Relaxed structures from a DFT study of these cases:
- P on Si's site with added H near the interface of SiO2 on Si(001)
- P on Si's site near the interface of SiO2 on Si(001)

They can include metastable forms and reference structures, such as a clean host or a free molecule. Learned potentials proposed many of the starting structures, and made any amorphous part.

A periodic cell (H7O86PSi165), relaxed in r2SCAN:
259
Lattice="12.1738 0 0 0 12.1738 0 -0.3008 0.1299 29.8115" pbc="T T T"
O 0.984 8.323 0.005
O 5.978 6.059 0.103
Si 9.351 11.24 0.118
O 3.811 1.379 0.217
Si 2.477 8.953 0.41
Si 2.259 0.916 0.535
O 10.392 10.059 0.47
Si 11.748 7.67 0.638
Si 7.102 10.557 0.62
Si 5.294 1.908 0.692
Si 11.897 3.895 0.729
Si 4.495 5.542 0.651
Si 7.468 6.603 0.666
Si 9.552 3.26 0.892
O 9.876 0.266 1.055
Si 2.305 10.977 1.685
Si 3.511 7.327 1.826
Si 6.097 0.063 1.924
Si 1.097 2.417 1.947
Si 7.19 8.576 1.922
Si 10.893 9.417 1.918
Si 8.398 4.941 2.03
Si 12.092 5.852 1.985
Si 4.814 3.718 2.071
Si 9.643 1.381 2.233
Si 4.15 11.551 3.148
Si 5.311 7.996 3.239
Si 0.488 10.41 3.161
Si 2.899 3.126 3.312
Si 1.749 6.626 3.26
Si 9.02 9.077 3.325
Si 7.778 0.675 3.439
Si 6.626 4.268 3.414
Si 10.226 5.535 3.381
Si 11.562 1.772 3.457
Si 1.085 8.533 4.536
Si 3.508 1.205 4.566
Si 5.956 6.159 4.641
Si 4.714 9.787 4.624
Si 10.839 3.661 4.699
Si 2.328 4.897 4.724
Si 8.406 10.941 4.667
Si 12.085 12.092 4.727
Si 7.163 2.462 4.795
Si 9.607 7.318 4.752
Si 1.735 0.593 6.021
Si 5.286 1.816 6.029
Si 4.16 5.51 6.039
Si 11.474 7.946 6.008
Si 2.886 9.138 5.967
Si 6.55 10.352 6.005
Si 9.02 3.05 6.083
Si 0.477 4.289 6.052
Si 7.755 6.715 6.058
Si 10.215 11.537 6.05
Si 9.606 1.203 7.407
Si 1.08 2.433 7.376
Si 4.714 3.656 7.387
Si 8.368 4.878 7.413
Si 12.038 6.116 7.392
Si 3.505 7.332 7.375
Si 7.137 8.539 7.399
Si 10.814 9.72 7.407
Si 2.303 10.943 7.377
Si 5.931 12.168 7.383
Si 2.889 3.056 8.747
Si 1.688 6.702 8.747
Si 0.464 10.355 8.736
Si 4.113 11.545 8.75
Si 7.756 0.61 8.751
Si 11.423 1.836 8.752
Si 6.535 4.249 8.759
Si 10.199 5.505 8.751
Si 5.32 7.92 8.763
Si 8.965 9.122 8.76
Si 3.486 1.213 10.09
Si 7.147 2.434 10.122
Si 10.806 3.676 10.115
Si 2.281 4.872 10.119
Si 5.905 6.071 10.124
Si 9.532 7.286 10.128
Si 1.049 8.522 10.088
Si 4.704 9.734 10.127
Si 8.351 10.953 10.113
Si 12.007 12.172 10.091
Si 1.652 0.589 11.438
Si 11.377 7.917 11.423
Si 5.302 1.822 11.46
Si 8.962 3.092 11.481
Si 0.471 4.252 11.486
Si 4.088 5.473 11.51
Si 7.709 6.66 11.518
Si 2.865 9.099 11.458
Si 6.521 10.356 11.485
Si 10.178 11.586 11.457
Si 9.592 1.268 12.802
Si 1.071 2.386 12.835
Si 12.006 6.111 12.784
Si 7.071 8.506 12.833
Si 10.761 9.731 12.779
Si 2.254 10.928 12.777
Si 5.92 12.199 12.837
Si 4.707 3.63 12.854
Si 8.311 4.852 12.942
Si 3.454 7.304 12.87
Si 8.905 9.163 14.116
Si 0.437 10.277 14.117
Si 4.062 11.542 14.141
Si 7.754 0.743 14.159
Si 11.392 1.848 14.203
Si 2.903 2.963 14.203
Si 10.225 5.512 14.182
Si 1.618 6.654 14.208
Si 5.246 7.94 14.243
Si 6.432 4.214 14.334
P 1.689 4.59 15.181
Si 8.316 11.05 15.403
Si 11.977 12.111 15.445
Si 9.566 7.369 15.467
Si 3.496 1.103 15.621
Si 10.669 3.653 15.563
Si 5.761 6.109 15.611
Si 1.007 8.499 15.608
Si 4.675 9.784 15.603
Si 7.018 2.359 15.765
H 11.648 3.87 16.651
Si 7.778 6.566 16.716
Si 1.679 0.169 16.808
Si 6.415 10.906 16.753
Si 10.198 11.359 16.755
Si 8.722 3.529 16.893
Si 11.169 8.387 16.867
Si 2.744 9.41 16.926
Si 5.462 0.986 16.976
O 8.179 5.056 17.207
Si 2.15 4.875 17.338
O 10.638 9.868 17.29
O 2.193 10.887 17.391
Si 4.396 5.657 17.505
O 1.009 5.967 17.742
H 9.941 12.23 17.931
O 7.662 7.588 17.987
O 1.224 1.031 18.116
O 6.992 10.215 18.144
O 1.808 3.585 18.27
H 5.17 4.641 18.279
O 11.374 7.692 18.326
O 3.058 8.542 18.298
O 9.191 3.087 18.409
O 10.747 5.21 18.707
Si 11.967 6.267 18.777
Si 4.203 7.532 18.884
Si 7.056 8.778 18.89
Si 1.805 2.184 19.081
O 5.522 8.406 19.232
Si 4.787 1.171 19.256
O 3.34 1.889 19.462
Si 9.783 4.161 19.483
O 4.637 11.837 19.884
O 5.828 2.034 20.146
O 0.424 6.311 20.24
O 7.966 8.891 20.217
O 8.597 4.92 20.281
O 0.867 2.194 20.398
O 3.776 6.92 20.357
O 10.701 3.392 20.533
H 2.297 11.092 20.584
O 6.177 5.826 20.761
O 8.195 1.473 21.062
Si 3.639 11.35 21.099
O 10.788 0.869 21.172
Si 11.63 2.266 21.182
O 8.912 11.151 21.158
H 2.454 7.996 21.289
Si 7.444 5.04 21.399
Si 6.751 2.055 21.472
Si 4.859 6.432 21.489
Si 8.215 9.754 21.564
Si 9.294 0.454 21.662
Si 0.537 6.974 21.7
O 1.64 8.144 21.784
O 4.212 10.007 21.796
O 6.95 3.59 21.93
O 11.29 7.625 22.087
O 3.588 0.355 22.21
O 6.782 9.961 22.284
O 4.172 5.27 22.365
O 5.305 7.709 22.36
O 9.19 9.035 22.614
O 6.061 1.198 22.679
O 11.883 2.725 22.714
O 0.856 5.718 22.669
O 7.905 5.889 22.703
Si 5.361 9.294 22.668
Si 4.522 1.182 23.228
O 4.024 2.713 23.179
O 10.043 4.59 23.249
O 9.148 0.563 23.273
Si 10.409 8.235 23.28
Si 3.987 4.254 23.61
Si 11.099 3.541 23.874
Si 9.003 5.662 23.872
Si 1.169 5.332 24.195
O 9.779 7.043 24.188
O 11.339 9.151 24.244
O 2.549 4.52 24.277
O 5.13 9.488 24.268
O 11.407 0.231 24.442
Si 9.965 0.942 24.603
O 4.382 0.501 24.705
O 5.127 4.531 24.732
O 10.225 2.527 24.775
O 0.006 4.351 24.763
O 1.821 12.004 24.952
O 1.25 6.688 25.053
O 8.355 5.112 25.24
O 4.849 7.085 25.168
Si 5.523 8.517 25.509
Si 0.336 12.156 25.583
O 7.149 8.464 25.651
Si 3.205 0.126 25.762
O 9.173 0.445 25.9
Si 4.987 5.651 25.895
Si 11.26 9.391 25.854
O 9.673 9.443 26.148
O -0.135 10.758 26.291
O 0.402 1.323 26.529
Si 1.199 7.395 26.5
O 2.344 8.539 26.527
Si 8.15 9.274 26.645
O 2.993 1.406 26.747
Si 7.768 5.095 26.741
O -0.23 8.149 26.653
O 3.419 11.021 26.729
O 3.706 5.271 26.781
O 6.309 5.785 26.803
O 7.52 10.761 26.787
O 4.901 8.979 26.939
O 7.469 3.579 27.196
Si 8.33 12.112 27.162
Si 3.401 9.502 27.282
Si 1.621 1.93 27.447
O 1.788 3.553 27.604
O 1.427 6.222 27.615
O 7.293 1.05 27.686
O 8.775 5.9 27.729
Si 2.506 5.009 27.82
O 8.219 8.505 28.064
Si 7.29 2.508 28.383
O 9.333 11.758 28.379
Si 8.765 7.152 28.793
O 1.292 1.212 28.866
O 3.051 9.417 28.865
H -0.172 4.259 29.131
O 5.897 2.576 29.227
H 6.021 10.48 29.182
O 8.563 2.756 29.343
O 3.176 5.13 29.289
O 10.295 7.403 29.324

A periodic cell (H7O86PSi165, charge +2), relaxed in HSE06:
259
Lattice="12.1738 0 0 0 12.1738 0 -0.3008 0.1299 29.8115" pbc="T T T"
O 0.971 8.331 0.027
O 5.959 6.076 0.119
Si 9.329 11.255 0.129
O 3.8 1.372 0.245
Si 2.459 8.959 0.438
O 10.372 10.085 0.498
Si 2.246 0.921 0.552
Si 11.725 7.688 0.644
Si 7.085 10.561 0.63
Si 5.286 1.91 0.689
Si 4.478 5.555 0.652
Si 7.45 6.614 0.672
Si 11.868 3.898 0.754
Si 9.528 3.275 0.915
O 9.832 0.29 1.057
Si 2.278 10.984 1.702
Si 3.485 7.326 1.84
Si 6.075 0.064 1.928
Si 7.166 8.581 1.93
Si 10.871 9.426 1.931
Si 1.071 2.417 1.96
Si 8.37 4.953 2.043
Si 12.059 5.864 1.992
Si 4.792 3.722 2.063
Si 9.609 1.389 2.243
Si 4.127 11.552 3.147
Si 5.286 7.995 3.241
Si 0.462 10.415 3.173
Si 2.878 3.129 3.306
Si 1.719 6.626 3.262
Si 8.993 9.072 3.332
Si 7.748 0.67 3.447
Si 6.596 4.265 3.415
Si 10.198 5.539 3.388
Si 11.533 1.768 3.459
Si 1.054 8.531 4.532
Si 3.48 1.205 4.555
Si 5.922 6.154 4.635
Si 4.683 9.784 4.618
Si 10.804 3.657 4.694
Si 2.294 4.893 4.718
Si 8.372 10.933 4.667
Si 12.046 12.091 4.734
Si 7.125 2.455 4.796
Si 9.571 7.312 4.759
Si 1.707 0.592 6.005
Si 5.248 1.802 6.025
Si 0.444 4.283 6.04
Si 4.126 5.502 6.027
Si 11.442 7.942 5.999
Si 2.854 9.132 5.954
Si 6.515 10.34 5.997
Si 8.983 3.043 6.076
Si 7.714 6.703 6.056
Si 10.173 11.533 6.051
Si 9.552 1.196 7.404
Si 1.043 2.425 7.355
Si 4.673 3.644 7.37
Si 8.319 4.864 7.406
Si 12 6.109 7.376
Si 3.466 7.321 7.355
Si 7.089 8.525 7.39
Si 10.775 9.71 7.394
Si 2.272 10.939 7.353
Si 5.89 12.147 7.374
Si 7.697 0.602 8.749
Si 11.386 1.822 8.722
Si 2.852 3.038 8.726
Si 10.156 5.499 8.723
Si 1.654 6.689 8.724
Si 8.919 9.113 8.735
Si 0.436 10.349 8.701
Si 4.075 11.514 8.739
Si 6.482 4.23 8.751
Si 5.269 7.902 8.751
Si 3.457 1.191 10.059
Si 7.066 2.419 10.13
Si 10.757 3.66 10.067
Si 2.244 4.855 10.089
Si 5.846 6.051 10.109
Si 9.482 7.279 10.096
Si 1.024 8.52 10.05
Si 4.645 9.698 10.127
Si 8.304 10.938 10.089
Si 11.973 12.156 10.052
Si 1.637 0.533 11.384
Si 8.918 3.074 11.429
Si 0.424 4.226 11.428
Si 11.339 7.939 11.353
Si 10.147 11.568 11.408
Si 5.213 1.809 11.495
Si 4.032 5.441 11.507
Si 7.653 6.656 11.479
Si 2.809 9.047 11.478
Si 6.468 10.34 11.454
Si 9.54 1.244 12.734
Si 1.017 2.327 12.735
Si 11.928 6.109 12.669
Si 10.72 9.722 12.739
Si 7.003 8.493 12.797
Si 2.216 10.897 12.771
Si 5.865 12.164 12.826
Si 4.581 3.624 12.91
Si 8.226 4.819 12.867
Si 3.368 7.222 12.904
Si 10.151 5.533 14.04
Si 8.852 9.158 14.05
Si 7.729 0.707 14.095
Si 11.377 1.779 14.096
Si 0.388 10.265 14.094
Si 4.018 11.506 14.148
Si 2.723 2.901 14.247
Si 1.452 6.581 14.214
Si 5.193 7.906 14.231
Si 6.402 4.178 14.302
Si 10.976 3.75 15.315
P 1.309 4.473 15.3
Si 9.534 7.374 15.378
Si 8.303 11.034 15.35
Si 11.963 12.101 15.433
Si 3.514 1.077 15.642
Si 5.788 6.081 15.566
Si 0.924 8.464 15.586
Si 4.666 9.747 15.623
Si 7.154 2.367 15.685
Si 7.811 6.547 16.678
Si 6.424 10.901 16.725
Si 10.165 11.35 16.73
Si 1.675 0.153 16.805
Si 8.968 3.559 16.804
Si 11.092 8.375 16.831
Si 2.672 9.407 16.86
Si 5.549 1.008 16.964
O 8.314 5.037 17.07
O 10.595 9.856 17.265
Si 2.041 4.837 17.392
Si 4.315 5.596 17.35
O 2.125 10.84 17.404
O 1.03 6.019 17.852
H 9.895 12.215 17.905
O 7.708 7.543 17.971
O 1.222 1.03 18.093
O 7.018 10.181 18.088
H 5.045 4.6 18.189
O 9.246 3.029 18.323
O 11.272 7.642 18.273
O 1.752 3.583 18.365
O 2.95 8.504 18.429
O 10.748 5.094 18.548
Si 11.863 6.231 18.75
Si 4.26 7.388 18.843
Si 7.077 8.751 18.837
Si 1.821 2.137 19.101
O 5.506 8.368 19.051
H 2.287 8.558 19.171
Si 4.829 1.148 19.252
O 3.376 1.868 19.383
Si 9.831 4.075 19.43
O 4.642 11.815 19.877
O 5.84 2.001 20.169
O 8.676 4.848 20.246
O 7.92 8.901 20.195
O 0.126 6.229 20.275
O 3.868 6.753 20.268
O 0.928 2.062 20.434
O 10.802 3.311 20.419
H 2.308 11.141 20.611
O 6.279 5.821 20.701
O 1.567 8.271 20.89
O 8.199 1.422 21.067
Si 3.667 11.359 21.119
O 10.795 0.822 21.177
Si 11.666 2.193 21.168
O 8.914 11.123 21.25
Si 7.521 5.012 21.367
Si 4.938 6.354 21.446
Si 6.774 2.037 21.492
Si 0.535 7.153 21.515
H 2.088 8.809 21.493
Si 8.178 9.728 21.574
Si 9.306 0.439 21.711
O 4.145 9.954 21.781
O 7.002 3.578 21.895
O 11.396 7.874 22.063
O 3.655 0.335 22.239
O 6.725 9.938 22.246
O 4.305 5.164 22.299
O 5.277 7.674 22.293
O 1.175 6.157 22.592
O 9.12 8.952 22.609
O 6.081 1.228 22.722
O 11.909 2.728 22.665
O 7.945 5.886 22.661
Si 5.325 9.248 22.652
O 4 2.688 23.238
O 9.991 4.513 23.185
O 9.199 0.659 23.306
Si 4.55 1.179 23.285
Si 10.415 8.274 23.272
Si 4.025 4.245 23.597
Si 11.148 3.581 23.809
Si 9.031 5.641 23.84
Si 1.264 5.533 24.081
O 9.894 6.981 24.092
O 2.579 4.63 24.167
O 5.092 9.44 24.239
O 11.285 9.207 24.264
O 11.444 0.234 24.458
O 0.039 4.566 24.506
Si 10.036 1.002 24.641
O 4.396 0.487 24.746
O 5.14 4.532 24.729
O 10.387 2.574 24.811
O 1.844 11.977 25.005
O 1.326 6.795 25.052
O 8.383 5.152 25.227
O 4.839 7.081 25.179
Si 5.502 8.516 25.519
Si 0.352 12.15 25.618
O 7.125 8.507 25.656
Si 3.219 0.136 25.816
O 9.22 0.52 25.927
Si 4.988 5.643 25.899
Si 11.236 9.405 25.882
O 9.655 9.425 26.177
O -0.154 10.764 26.319
O 0.416 1.321 26.548
Si 1.208 7.439 26.521
O -0.24 8.153 26.643
O 2.32 8.607 26.584
Si 7.784 5.12 26.73
Si 8.126 9.305 26.662
O 2.997 1.435 26.763
O 3.708 5.242 26.77
O 6.318 5.793 26.782
O 7.542 10.812 26.758
O 3.445 11.058 26.807
O 4.883 8.992 26.938
O 7.487 3.608 27.196
Si 8.351 12.155 27.163
Si 3.404 9.533 27.335
Si 1.622 1.946 27.468
O 1.771 3.569 27.609
O 1.438 6.237 27.594
O 7.309 1.088 27.677
O 8.77 5.945 27.716
Si 2.505 5.017 27.814
O 8.173 8.534 28.079
Si 7.287 2.538 28.384
O 9.322 11.768 28.392
Si 8.742 7.182 28.794
O 1.291 1.231 28.883
O 3.066 9.425 28.916
O 5.89 2.575 29.224
H -0.204 4.254 29.155
H 6.003 10.483 29.196
O 3.171 5.155 29.279
O 10.267 7.438 29.333
O 8.543 2.798 29.358

A periodic cell (H7O86PSi165, charge +1, net moment 1 μB), relaxed in HSE06:
259
Lattice="12.1738 0 0 0 12.1738 0 -0.3008 0.1299 29.8115" pbc="T T T"
O 0.976 8.331 0.028
O 5.964 6.077 0.118
Si 9.337 11.255 0.129
O 3.805 1.37 0.245
Si 2.464 8.958 0.443
O 10.382 10.089 0.502
Si 2.252 0.919 0.557
Si 11.73 7.687 0.65
Si 7.093 10.562 0.634
Si 5.291 1.906 0.695
Si 4.482 5.554 0.653
Si 7.454 6.618 0.674
Si 11.876 3.899 0.758
Si 9.535 3.277 0.919
O 9.836 0.298 1.048
Si 2.286 10.982 1.708
Si 3.492 7.325 1.843
Si 6.082 0.063 1.934
Si 7.172 8.583 1.935
Si 10.878 9.427 1.936
Si 1.079 2.417 1.962
Si 8.377 4.956 2.044
Si 12.068 5.864 1.996
Si 4.798 3.721 2.065
Si 9.617 1.39 2.245
Si 5.293 7.995 3.247
Si 0.47 10.413 3.178
Si 4.135 11.55 3.155
Si 2.885 3.128 3.311
Si 1.727 6.625 3.268
Si 9 9.073 3.336
Si 6.603 4.268 3.416
Si 10.206 5.54 3.391
Si 7.757 0.672 3.45
Si 11.541 1.766 3.461
Si 1.061 8.529 4.54
Si 3.487 1.204 4.563
Si 5.93 6.154 4.641
Si 4.69 9.783 4.626
Si 10.813 3.657 4.696
Si 2.303 4.892 4.724
Si 8.381 10.935 4.672
Si 12.057 12.09 4.737
Si 7.136 2.459 4.797
Si 9.581 7.314 4.762
Si 1.714 0.591 6.015
Si 5.259 1.807 6.027
Si 0.452 4.281 6.046
Si 4.134 5.503 6.035
Si 11.45 7.941 6.007
Si 2.86 9.132 5.962
Si 6.524 10.343 6.004
Si 8.994 3.044 6.079
Si 7.725 6.704 6.059
Si 10.186 11.532 6.053
Si 9.571 1.197 7.404
Si 1.051 2.424 7.366
Si 4.683 3.645 7.379
Si 8.335 4.865 7.41
Si 12.008 6.107 7.383
Si 3.472 7.322 7.363
Si 7.103 8.527 7.394
Si 10.785 9.712 7.402
Si 2.276 10.937 7.365
Si 5.9 12.156 7.378
Si 7.718 0.6 8.744
Si 11.395 1.824 8.737
Si 2.86 3.041 8.735
Si 10.168 5.494 8.736
Si 1.659 6.688 8.733
Si 5.281 7.907 8.749
Si 8.932 9.11 8.744
Si 0.439 10.347 8.719
Si 4.081 11.528 8.742
Si 6.499 4.231 8.752
Si 3.455 1.196 10.075
Si 7.098 2.416 10.121
Si 10.772 3.66 10.091
Si 2.247 4.855 10.101
Si 5.859 6.056 10.101
Si 9.494 7.275 10.107
Si 1.018 8.511 10.065
Si 4.661 9.712 10.118
Si 8.317 10.939 10.093
Si 11.977 12.158 10.071
Si 1.626 0.561 11.415
Si 8.929 3.074 11.45
Si 11.345 7.91 11.388
Si 10.147 11.57 11.428
Si 5.248 1.804 11.469
Si 0.436 4.228 11.459
Si 4.05 5.446 11.495
Si 7.662 6.649 11.48
Si 2.824 9.066 11.454
Si 6.482 10.344 11.456
Si 11.948 6.092 12.732
Si 10.725 9.715 12.746
Si 9.561 1.25 12.765
Si 1.025 2.352 12.799
Si 7.026 8.495 12.792
Si 2.22 10.901 12.762
Si 5.883 12.169 12.827
Si 4.641 3.615 12.864
Si 8.258 4.834 12.885
Si 3.398 7.256 12.865
Si 7.73 0.721 14.118
Si 10.167 5.484 14.108
Si 8.862 9.149 14.068
Si 0.395 10.268 14.092
Si 4.024 11.505 14.135
Si 11.353 1.836 14.165
Si 2.82 2.931 14.212
Si 1.542 6.589 14.193
Si 5.209 7.91 14.206
Si 6.414 4.178 14.294
P 1.487 4.508 15.208
Si 9.528 7.35 15.393
Si 8.297 11.031 15.358
Si 11.944 12.102 15.422
Si 10.779 3.701 15.491
Si 5.776 6.087 15.546
Si 3.487 1.073 15.612
Si 0.936 8.454 15.562
Si 4.67 9.739 15.601
Si 7.061 2.35 15.718
Si 7.779 6.548 16.682
Si 6.406 10.902 16.718
Si 10.169 11.329 16.729
Si 1.654 0.153 16.778
Si 8.805 3.533 16.822
Si 11.104 8.353 16.817
Si 2.67 9.412 16.828
Si 5.478 0.98 16.95
O 8.203 5.038 17.137
Si 2.089 4.834 17.321
O 10.609 9.835 17.259
Si 4.345 5.622 17.365
O 2.135 10.847 17.377
O 1.024 5.968 17.798
H 9.906 12.186 17.913
O 7.66 7.567 17.961
O 1.223 1.009 18.09
O 6.992 10.205 18.099
H 5.112 4.66 18.212
O 1.807 3.561 18.283
O 11.307 7.626 18.262
O 9.139 3.036 18.354
O 2.947 8.516 18.41
O 10.718 5.096 18.553
Si 11.876 6.195 18.714
Si 4.26 7.412 18.846
Si 7.055 8.773 18.84
Si 1.816 2.145 19.064
O 5.49 8.405 19.107
H 2.272 8.577 19.133
Si 4.803 1.134 19.242
O 3.354 1.851 19.42
Si 9.778 4.087 19.414
O 4.629 11.805 19.89
O 5.833 1.982 20.15
O 0.168 6.201 20.238
O 7.922 8.914 20.188
O 8.657 4.888 20.26
O 3.844 6.777 20.272
O 0.894 2.117 20.385
O 10.736 3.316 20.418
H 2.289 11.134 20.631
O 6.254 5.841 20.709
O 1.533 8.284 20.901
O 8.194 1.432 21.072
Si 11.642 2.218 21.136
Si 3.652 11.361 21.127
O 10.792 0.83 21.172
O 8.907 11.131 21.255
Si 7.494 5.024 21.366
Si 4.91 6.37 21.444
Si 6.76 2.038 21.472
Si 0.526 7.127 21.488
H 2.046 8.815 21.516
Si 8.175 9.732 21.568
Si 9.303 0.448 21.705
O 4.134 9.964 21.806
O 6.971 3.583 21.875
O 11.362 7.804 22.043
O 3.636 0.339 22.248
O 6.723 9.93 22.25
O 4.281 5.173 22.296
O 5.252 7.677 22.314
O 11.901 2.746 22.638
O 1.177 6.149 22.58
O 9.122 8.957 22.601
O 6.072 1.229 22.71
O 7.908 5.877 22.68
Si 5.318 9.252 22.659
O 3.998 2.691 23.242
O 9.975 4.517 23.182
O 9.201 0.661 23.305
Si 4.545 1.181 23.279
Si 10.406 8.251 23.253
Si 4.018 4.249 23.592
Si 11.143 3.588 23.789
Si 9.01 5.636 23.841
Si 1.262 5.531 24.068
O 9.864 6.982 24.097
O 2.573 4.624 24.173
O 11.296 9.179 24.238
O 5.098 9.447 24.251
O 11.451 0.238 24.449
O 0.031 4.573 24.493
Si 10.043 1.007 24.632
O 4.403 0.49 24.745
O 5.137 4.539 24.721
O 10.396 2.577 24.8
O 1.333 6.793 25.042
O 1.851 11.979 24.997
O 8.381 5.139 25.235
O 4.836 7.085 25.189
Si 5.505 8.518 25.524
Si 0.358 12.146 25.607
O 7.128 8.502 25.661
Si 3.225 0.135 25.811
O 9.237 0.526 25.927
Si 4.987 5.643 25.897
Si 11.243 9.391 25.855
O 9.662 9.42 26.151
O -0.147 10.751 26.291
Si 1.214 7.432 26.513
O 0.421 1.308 26.55
O -0.235 8.146 26.63
O 2.326 8.599 26.585
Si 7.782 5.117 26.736
Si 8.139 9.303 26.653
O 7.559 10.812 26.748
O 3.001 1.429 26.764
O 3.711 5.233 26.77
O 6.316 5.789 26.783
O 3.443 11.053 26.8
O 4.888 8.994 26.945
O 7.485 3.607 27.205
Si 8.367 12.154 27.16
Si 3.406 9.53 27.336
Si 1.626 1.937 27.47
O 1.774 3.561 27.611
O 1.44 6.229 27.585
O 7.323 1.085 27.678
O 8.768 5.944 27.721
Si 2.508 5.011 27.814
O 8.193 8.539 28.073
Si 7.295 2.532 28.391
O 9.333 11.761 28.39
Si 8.748 7.185 28.797
O 1.297 1.223 28.885
O 3.067 9.427 28.916
O 5.897 2.564 29.228
H -0.199 4.255 29.158
H 6.014 10.484 29.197
O 3.174 5.157 29.277
O 10.273 7.435 29.336
O 8.552 2.798 29.361
